Computed values

NiIr$_3$Co in Cm by DFT-HSE06 (remark: doubtful) => atomic volume 13.3 A^3/atom